Calculated properties

GGA-PBEsol predicts that tetragonal BaFCl [P4/nmm] (+2.25% biaxial strain in the (001) plane, other dimensions held) has a hole conductivity effective mass (directional harmonic mean) of 1.551 m0 and a direction-averaged in-plane stress σip (positive for tension) of 2.101 GPa.

GGA-PBE gives trigonal Pb2SnSe2Te [P3m1] (at 1.5 GPa) (remark: doubtful: the gap is so narrow that the bands may be inverted) a hole conductivity effective mass (directional harmonic mean) of 0.086 m0.

GGA-PBEsol gives orthorhombic Ca2OF2 [Cmmm] (at 4.5 GPa) (remark: doubtful) a hole conductivity effective mass (directional harmonic mean) of 2.449 m0.

GGA-PBE predicts that monoclinic HfSi5N8 [Pm] has a hole conductivity effective mass (directional harmonic mean) of 1.185 m0.